Computed values

F on O's site next to Y on Zr's site in monoclinic ZrO2 (space group P21/c) (charge -1, spin 1/2, on the O site with 3 Zr at a mean 2.09 Å, about C1 symmetry, nucleus: Zr with 6 O at 2.09 to 2.30 Å and 1 F at 2.18 Å, with the most spin) was studied in HSE06 (remark: hardly checked against measurements for such a metal; the orbital term is left out, and may be large; the isotropic part lacks core polarization), where its axial ⁹¹Zr hyperfine coupling b (A∥ = a + 2b) equals -11.0 MHz.
the reaction Hhfac* → hfac* + H* on Al/Cu-terminated η2-CuAl(001) (axes b < c < a) (Hhfac: hexafluoroacetylacetone (enol), hfac: hexafluoroacetylacetonate) was studied in optB88-vdW//rev-vdW-DF2 (remark: the same calculation in rev-vdW-DF2 missed its lab check; the surface itself rearranges), where its activation barrier from the adsorbed reactant equals 0.64 eV and its energy of the transition state relative to the gas-phase reactant equals -2.57 eV.